PW6B95-D3(BJ)//ωB97X-D3(BJ) run on the gas-phase protolysis Ta(CH3O)(CH3)2Cl2 + CH3OH → Ta(CH3O)2(CH3)Cl2 + CH4 (remark: the same calculation in ωB97M-V missed its lab check on activation energies) finished: activation enthalpy at 298 K (from separated reactants, singlet path) = 16.9 kJ/mol
r2SCAN-D4/SMD//B3LYP-D4 with 12 explicit outer waters run on aqueous 1:1 reaction between [Ge(C₃H₂O₄)(OH)₄]²⁻ and neutral C₃H₄O₄ yielding [Ge(C₃H₂O₄)₂(OH)₂]²⁻ with loss of 2 H₂O, ligand, in any protonation state: malonate (remark: not checked against measurements, and ωB97M-V/SMD's mean absolute error on binding constants is 2.5 log units; a species often fell apart among outer waters) finished: log10 of the equilibrium constant at 25 °C = 8.7
r²SCAN run on InAlP₂ in #115, substitutional Cd on the In site (Cd(In)) finished: unpaired electrons (charge 0) = 1, unpaired electrons (charge -1) = 0.0, local moment on the Cd atom (charge 0, in its PAW sphere) = 0.03 μB
r2SCAN+rVV10 run on Cl₂ adsorbed on fluorinated bixbyite In₂O₃(111) with 3.4 bridging F per nm², coverage 0.56 × 10¹⁴ cm⁻², molecular state finished: deformation energy of the surface = 0.05 eV, deformation energy of the adsorbate = 0.01 eV, interaction energy of the deformed adsorbate and surface = -0.73 eV, nonlocal dispersion term of the adsorption energy = -0.23 eV, zero-point energy change on adsorption = 0.02 eV, highest harmonic wavenumber of the adsorbate = 484 cm-1
transition-state theory with Eckart tunneling on ωB97M-V//ωB97X-D3(BJ) run on reaction of SiH₃N(CH₃)₂ with H₂O₂ to form SiH₃OOH and HN(CH₃)₂ in the gas phase (remark: this method missed its lab check on rates) finished: log10 of the rate constant in cm³ molecule⁻¹ s⁻¹ (100 °C, high-pressure limit) = -20.5, log10 of the rate constant in cm³ molecule⁻¹ s⁻¹ (200 °C, high-pressure limit) = -19.2, log10 of the rate constant in cm³ molecule⁻¹ s⁻¹ (300 °C, high-pressure limit) = -18.4, log10 of the rate constant in cm³ molecule⁻¹ s⁻¹ (400 °C, high-pressure limit) = -17.7
HISS run on As_2O≡Ga• centre near the interface of Al₂O₃ on Ga-terminated GaAs(001), 0.8 Å into the GaAs from interface 1, the upper cation-terminated (001) face of GaAs against Al2O3, total charge 0, reaction: among the atoms of Ga-H + HF, a step that breaks Ga-H, Al-O, Al-O, O-Al and F-H and forms Ga-O, O-Al, O-Al, Al-F, Al-F, Al-O, Al-O and H-H (remark: one path at one site in one model; the start was held apart, and is no minimum; the products have a lower arrangement; not checked against measurements) finished: reaction energy (final less initial state) = -1.19 eV
transition-state theory on RPBE with r2SCAN+rVV10's prefactor run on single Ti atom adsorbed on the Cu(100) surface at a biaxial tensile strain of 3% (remark: not checked against measurements) finished: rate per path of hopping in the easiest direction (25 °C) = 42000 s⁻¹, rate per path of hopping in the easiest direction (100 °C) = 1.6e+06 s⁻¹, rate per path of hopping in the easiest direction (250 °C) = 1.1e+08 s⁻¹, rate per path of hopping in the easiest direction (400 °C) = 1.1e+09 s⁻¹
r²SCAN run on wurtzite AlN with Ca on 8.33% of the cation sites and Hf on 8.33% of the cation sites, (0001) film at +3% biaxial strain, one quasi-random Al40Ca4Hf4N48 cell, uniform polarization reversal through the layered hexagonal structure (remark: the same calculation in r2SCAN+rVV10 missed its lab check; real films switch at far lower fields) finished: intrinsic coercive field from the path's steepest slope (forward) = 19.8 MV/cm, intrinsic coercive field from the path's steepest slope (backward) = 19.1 MV/cm
r²SCAN run on amorphous 3:2:1 indium-gallium-zinc oxide, Zn atom (bonded to 4 O; 2.92 Å from the defect) at an O vacancy holding one H (charge +1; as H on metal; the missing O was bonded to 2 In, 1 Ga and 1 Zn; nearest metals In at 2.0 Å, In at 2.1 Å, Ga at 2.7 Å, Zn at 2.9 Å and Zn at 3.0 Å) (remark: such values missed their lab check; a learned potential made the glass) finished: quadrupole coupling C_Q of ⁶⁷Zn = 28.3 MHz, field-gradient asymmetry η = 0.62
DLPNO-CCSD(T)/CBS//B3LYP-D4 plus ωB97M-V/SMD solvation run on reaction of the F⁻ anion with GeH₂(SiH₃)–OH (model compound for SiGe) that cleaves the Ge–O linkage in water, 1 M etchant, 3 more waters treated explicitly, associative channel (remark: this method missed its lab check; the change with temperature is unreliable; rough, as its top isn't a saddle) finished: log10 of the Eyring rate per bond in s⁻¹ (80 °C, 1 mol/L of etchant) = -2.3
ωB97M-V//ωB97X-D3(BJ) run on reaction of Ga(C₂H₅)I₂ with HI to form GaI₃ and C₂H₆ in the gas phase (remark: this method missed its lab check on activation energies) finished: activation enthalpy at 298 K (from separated reactants, singlet path) = 52.0 kJ/mol
r2SCAN+rVV10//rev-vdW-DF2 run on HF(ads) → F(ads) + H(ads) on Rh(111) with 11.9 F atoms per nm² preadsorbed, A = 1.01 nm² (remark: the same calculation in rev-vdW-DF2 missed its lab check on clean surfaces' barriers; the barrier may be too high, as the path starts above the reactants' lowest state; a lower path, on which other bonds change too, may exist; only an estimate, as no saddle converged; the slab's lower magnetic state isn't used) finished: reverse activation barrier from the separately adsorbed products = 0.27 eV, energy of the transition state relative to the gas-phase reactant = 1.64 eV
r2SCAN molecular dynamics run on GaN(0001), with three Cl for every four top Ga atoms, one impact of a neutral 25 eV Xe atom, incident along the normal, on a line that passes 1.42 Å from Cl 1.8 Å above the top and 0.16 Å from Ga 0.1 Å below the top, slab at 0 K, depths below the host's highest atom, negative above it (remark: one trajectory, not a mean) finished: gain in potential energy (at 1.3 fs) = -0.04 eV, gain in potential energy (at 11.6 fs) = 0.01 eV, gain in potential energy (at 22.3 fs) = 0.53 eV, gain in potential energy (at 33.1 fs) = 2.60 eV, gain in potential energy (at 46.7 fs) = 5.81 eV, gain in potential energy (at 62.3 fs) = 7.84 eV
transition-state theory with Eckart tunneling on PW6B95-D3(BJ)//ωB97X-D3(BJ) run on gas-phase ligand exchange between SiBr₄ and AlI₃ to form SiBr₃I and AlBrI₂ (remark: not checked against measurements) finished: log10 of the rate constant in cm³ molecule⁻¹ s⁻¹ (100 °C, high-pressure limit) = -23.4, log10 of the rate constant in cm³ molecule⁻¹ s⁻¹ (200 °C, high-pressure limit) = -21.7, log10 of the rate constant in cm³ molecule⁻¹ s⁻¹ (300 °C, high-pressure limit) = -20.7, log10 of the rate constant in cm³ molecule⁻¹ s⁻¹ (400 °C, high-pressure limit) = -19.9
r2SCAN+rVV10 run on rutile TiO2 with 1 Mg for Ti and 2 Sb for Ti in 16 formula units, lowest arrangement found, stress-free, space group Cm (remark: not checked against measurements; the rutile cell can't hold a distortion that may lower it; its symmetry isn't settled) finished: share of O in the valence band edge = 0.98, share of Ti in the conduction band edge = 0.93, share of O in the conduction band edge = 0.05
r2SCAN+rVV10 run on Nb/MgO(100) (single adatom, bare surface), before reaction with the surface (remark: this method missed its lab check) finished: binding energy against the free atom (positive if bound) = 1.66 eV
PBEsol ΔSCF on r2SCAN geometries run on β-trisilicon tetranitride, C–Hf complex (C(Si)–Hf(Si)), charge -2, atom: N with 1 C at 1.31 Å, 1 Si at 1.74 Å and 1 Hf at 2.11 Å, 1.3 Å from the defect (remark: such values missed their lab check) finished: core-level N 1s binding-energy shift (relative to the same site in the perfect crystal) = -0.49 eV, core-level N 1s binding-energy shift (relative to the mean over N's sites in the perfect crystal) = -0.78 eV
LAK on r2SCAN geometries run on amorphous 3:1:2 indium-gallium-zinc oxide, H on metal at an O vacancy holding one H (charge +1) (remark: such values missed their lab check, which had only other elements; a learned potential made the glass; some sites aren't minima in HSE06; some sites include a lasting rearrangement of the glass) finished: size of the quadrupole coupling C_Q of ²H (mean over 21 sites) = 0.051 MHz, size of the quadrupole coupling C_Q of ²H (lowest of 21 sites) = 0.031 MHz, size of the quadrupole coupling C_Q of ²H (highest of 21 sites) = 0.076 MHz, scatter (1σ) of the size of the quadrupole coupling C_Q of ²H (over 21 sites) = 0.013 MHz
PBEsol run on scandium trialuminide in #221, random substitution of aluminum by germanium, concentration 4% on the aluminum sublattice, 2.9 per 100 sites overall finished: density = 3.23 g/cm³, volume change from the perfect crystal with as many sites (uncertain by 0.5 points or more) = -0.5 %
r²SCAN run on amorphous InGaZnO₄ (a-InGaZnO₄), In atom (bonded to 5 O; 3.35 Å from the defect) at an O vacancy holding one H (charge -1; as H on metal; the missing O was bonded to 1 Ga and 3 Zn; nearest metals Zn at 1.6 Å, Zn at 1.8 Å, Ga at 1.9 Å, Zn at 2.0 Å and In at 3.4 Å) (remark: not checked against measurements; a learned potential made the glass; metals trap two of the electrons, and in HSE06 such forms are almost never as stable as charge +1; without the cell's charged background, about 0.2 eV higher per unit of positive charge; with the core hole its sign may differ) finished: initial-state In 1s binding-energy shift (relative to its element's mean in the defect-free film) = -0.12 eV, initial-state In 1s binding-energy shift (relative to the same atom without the defect) = 0.03 eV
rev-vdW-DF2 run on the reaction BH2OC(CF3)(CHC(CF3)(O))* → BHOC(CF3)(CHC(CF3)(O))* + H* on Ir(100) finished: B-H distance in the transition state (breaking bond) = 1.63 Å, magnitude of the transition state's imaginary frequency (rigid slab) = 355 cm-1, net Bader charge on the adsorbate in the transition state = -0.93 e
harmonic transition-state theory on rev-vdW-DF2 run on reaction CoCp2* → Co(cyclo[CCHCHCHCH])(Cp)* + H* on Co/Si-terminated CoSi(100) precovered with 6.4 Cl per nm², A = 1.56 nm² (remark: this method missed its lab check on clean surfaces' barriers; includes a transfer of charge that depends on the cell, and is probably overstated; may be too fast, as any rise to the separated fragments isn't counted) finished: log10 of the forward rate constant in s⁻¹ (200 °C) = 5.4, log10 of the forward rate constant in s⁻¹ (300 °C) = 6.6, log10 of the forward rate constant in s⁻¹ (400 °C) = 7.4
PBEsol run on bare wurtzite ZnO(10-10), band of the Zn-O stretch of O bonded to Mo and Zn (mixed with the Zn-O stretch of O bonded to Mo and three Zn; one mode per cell) at the reacting site after the step MoO2Cl2 → MoO2Cl* + Cl*, 1.3 nm² cell (remark: the product may have lower forms) finished: mean length of the stretching bonds = 1.987 Å
r²SCAN run on As_Al near the interface of Al₂O₃-capped, cation-terminated In₀.₅Ga₀.₅As(001), 2.1 Å into the amorphous Al2O3 from interface 1, the upper cation-terminated (001) face of In0.5Ga0.5As against Al2O3, at a site bonded to 6 O (remark: one site in one model; one charge is only metastable; the same calculation in HSE06 missed its lab check) finished: transition level above valence band of In0.5Ga0.5As (+2/+1) = 0.33 eV
RPBE run on diffusion of the interstitial B in bulk NiAl (remark: the same calculation in r2SCAN missed its lab check) finished: migration barrier = 0.17 eV
r2SCAN ΔSCF run on metal-insulator-metal stack (monoclinic HfO₂(010), Mo(110) electrodes, O excess of 5.6 atoms/nm²), Mo atom (bonded to 1 H at 1.84 Å and 10 Mo at 2.63 to 3.17 Å; bonded to the added H; 2.0 Å into the electrode from the electrode's outer plane) at interstitial H (3.3 Å into the electrode from the electrode's outer plane) in a stack (remark: atoms' shifts narrowly missed their lab check; one small model of the interface) finished: core-level Mo 3d binding-energy shift (relative to the same atom without the defect) = 0.00 eV
RPBE on rescaled PBEsol geometries run on platinum in #225, freestanding (111) thin film (t = 0.68 nm), 3 layers of atoms, upper face decorated with ordered nitrogen adatoms at an areal density of 7.5 nm⁻² (remark: this method missed its lab check on elements' work functions) finished: work function (mean of the top and bottom faces) = 5.89 eV
rev-vdW-DF2 run on the reaction Al(CH3)3* → Al(CH3)2* + CH3* on Al-terminated RuAl(100) precovered with 2.5 (EtCp) per nm², 1.61 nm² cell (remark: this method missed its lab check on clean surfaces' barriers; the barrier may be far too high, as the path may not begin at the reactant's lowest pose; the saddle has no imaginary mode on a rigid slab; the layer rearranges into a higher form than its reference, and a lower one may exist; the search may have missed a lower arrangement of the layer; any barrier to entering the layer is left out) finished: energy of the transition state relative to the gas-phase reactant = 0.13 eV
optB86b-vdW on r2SCAN geometries run on tantalum disilicide in #180, La dissolved, rich limits from the elemental reference phases or the onset of spontaneous vacancy formation, neglecting secondary compound phases (remark: the same calculation in r2SCAN missed its lab check) finished: equilibrium activation energy of diffusion by Si vacancies, from its most stable site (Ta-rich) = 1.64 eV, equilibrium activation energy of diffusion by Si vacancies, from its most stable site (Si-rich) = 4.36 eV
PBEsol ΔSCF on r2SCAN+rVV10 geometries run on pristine p(2×2)-reconstructed Ge(100) with buckled dimers, surface Ge atom (bonded to 3 Ge, and to O of the adsorbate; 0.7 Å below the adsorbate-free surface's top heavy atom) beside intact adsorbed CF3COOH, at a coverage of 0.78/nm² (remark: a 3p hole stands in for the 3d one) finished: core-level Ge 3d5/2 binding energy (from the vacuum level of the adsorbate-free surface, calibrated to one measured line) = 34.03 eV, core-level Ge 3d5/2 binding-energy shift (relative to the substrate's own line) = 0.20 eV
r²SCAN run on amorphous ternary oxide containing indium and gallium in a mole ratio of 1 to 5, Ga atom (bonded to 4 O at 1.81 to 1.86 Å), non-defective cell, melt-quench realization 5 (remark: such values missed their lab check; a learned potential made the glass; the sign means little, as η is near 1) finished: quadrupole coupling C_Q of ⁷¹Ga = -20.3 MHz, field-gradient asymmetry η = 0.97
HSE06 run on bilayer of a-SiO₂ on top of a-InGaZnO₄, Ga atom (bonded to 3 O at 1.86 to 1.91 Å and 1 N at 1.87 Å; bonded to the added N; 2.6 Å into the amorphous InGaZnO4 from the interface) at an O vacancy with added N (charge -1; 1.3 Å into the amorphous InGaZnO4 from the interface) in a stack (remark: one small model of the interface) finished: intrinsic-atomic-orbital (IAO) charge of Ga (ground state) = 0.97 e